Computed values

KZrAsO5 (C2/c) | r2SCAN meta-GGA | volume: 14.6 Å³/atom
Cs2ZnCl4 (I4/mmm, #139) | DFT (PBEsol) | volume: 29.9 Å³/atom
VTiTaC3 (C2, #5) | r2SCAN meta-GGA | volume: 10.1 Å³/atom
CdMg3Se3Te (R3m, #160) | r2SCAN meta-GGA | volume: 28.6 Å³/atom